DFT results

formula; system; method; remark; transition level above valence band of Al0.25Ga0.75N (+1/0) [eV]
near-interface H interstitial at Al2O3 on Al0.25Ga0.75N(0001); 1.4 Å into the amorphous Al2O3 from interface 1, the Ga face, (0001), of Al0.25Ga0.75N against Al2O3, bonded to 1 H at charge +1, bonded to 1 Al + 1 Ga at charge -1; TASK; "one site in one model; a metastable level in HSE06; the defect moves or rebonds away from this site; the same calculation in HSE06 missed its lab check"; 2.81